compound  space group  functional  average bond length from Mn to its 12 closest atoms [Å]  average bond length from Fe to its 12 closest atoms [Å]
MnFe<sub>2</sub>Co<sub>2</sub>Ni<sub>7</sub>  P2/m  r²SCAN  2.513  2.486
Mn<sub>2</sub>FeCo<sub>2</sub>Ni<sub>7</sub>  Pm  r²SCAN  2.516  2.494